Computed values

C$_{10}$H$_{12}$N$_2$O$_8$S$_2$ (P$\bar{1}$), +2% biaxial strain in the (001) plane, other dimensions held | rVV10 | theoretical band gap: 3.28 eV
Nb$_3$TiSi$_2$Sn$_2$ (P$\bar{3}$m1), P-3m1 order with 20% unlike pairs | MACE-MPA-0 (machine-learned potential) | volume: 18.9 Å³/atom
BaSrAl$_4$Ge$_4$ (Cmmm) | DFT (PBEsol) | density of states within about 0.2 eV of the Fermi level: 0.211 states/eV per atom
CoCu$_4$Al$_7$ (Cmm2), at 8 GPa | rSCAN | density of states within about 0.4 eV of the Fermi level: 0.357 states/eV per atom